{"compound": "Co3Cu3Ni2", "space_group": "Pmm2", "system": "on the lattice of Co3Pd3Ni2", "method": "LAK", "calculated band gap [eV]": 0.0}
{"compound": "NbO2", "space_group": "I41/amd", "measured": "NbO2 (I41/a): band gap = 0.88 eV", "method": "revPBE", "calculated band gap [eV]": 0.0}
{"compound": "HfSiO4", "space_group": "Cmmm", "system": "on the lattice of GeSiO4", "measured": "unstrained HfSiO4 (amorphous): band gap = 6.0 eV", "method": "HSEsol", "calculated band gap [eV]": 3.5}
{"compound": "Sr2AgO6I", "space_group": "Fm-3m", "method": "HSE06", "calculated band gap [eV]": 0.8}